Magnesium-site aluminum (Al_Mg) in MgZnSe₂ (P3m1, trigonal) was studied in DD-RSH-CAM, where its transition level above valence band (+1/0) equals 3.56 eV and its transition level below conduction band (+1/0) equals 0.04 eV.